Computed values

Task: estimate the r2SCAN+rVV10 result for HgBrCl (No. 11).
Answer: quadrupole coupling size (Cl) 34.8 MHz and highest NQR line (Cl) 17.4 MHz

Q: What does r²SCAN give for CaCuAsO4 (No. 74)?
A: The quadrupole coupling size (Cu) is 48.8 MHz, the highest NQR line (Cu) is 27.8 MHz, the field gradient Vzz (As) is -9.91 ×10²¹ V/m², the field gradient's asymmetry (As) is 0.69, the quadrupole coupling size (As) is 74.5 MHz and the highest NQR line (As) is 40.1 MHz.

Q: What does r²SCAN give for SrPd9Ga2 (No. 141)?
A: The quadrupole coupling size (Ga) is 21.6 MHz and the highest NQR line (Ga) is 10.8 MHz.

Q: What does r²SCAN give for Ba3IrN3 (No. 176)?
A: The quadrupole coupling size (N) is 1.00 MHz and the highest NQR line (N) is 0.771 MHz.

Q: What does r²SCAN give for Sc2Au8Ga (Immm)?
A: The quadrupole coupling size (Ga) is 46.7 MHz and the highest NQR line (Ga) is 23.6 MHz.

Q: What does r²SCAN give for Li2EuSiO4 (No. 121)?
A: The quadrupole coupling size (O) is 2.20 MHz and the highest NQR line (O) is 0.661 MHz.

Task: estimate the r²SCAN result for HfZr2Au (No. 123).
Answer: quadrupole coupling size (Zr) 1.13 MHz and highest NQR line (Zr) 0.340 MHz

Q: What does r²SCAN give for Mg4Bi (No. 87)?
A: The quadrupole coupling size (Bi) is 153 MHz and the highest NQR line (Bi) is 25.4 MHz.

Task: estimate the r²SCAN result for LiNi3Ge (No. 63).
Answer: quadrupole coupling size (Ge) 2.98 MHz and highest NQR line (Ge) 0.495 MHz

Task: estimate the r²SCAN result for K4Ti2(O2)2F8·H2O (No. 15).
Answer: quadrupole coupling size (H) 0.265 MHz and highest NQR line (H) 0.205 MHz

Q: What does r²SCAN give for CaLa4N4 (I4/m)?
A: The quadrupole coupling size (La) is 72.5 MHz, the highest NQR line (La) is 15.5 MHz, the field gradient Vzz (N) is -1.67 ×10²¹ V/m², the field gradient's asymmetry (N) is 0.88, the quadrupole coupling size (N) is 0.824 MHz and the highest NQR line (N) is 0.800 MHz.

Task: estimate the r²SCAN result for Ti6MnAs2 (No. 189).
Answer: quadrupole coupling size (As) 10.7 MHz and highest NQR line (As) 5.34 MHz